Calculated properties

1. Os3Pd4 (C2/m): r2SCAN meta-GGA average distance between Os and its 12 nearest neighbours 2.715 Å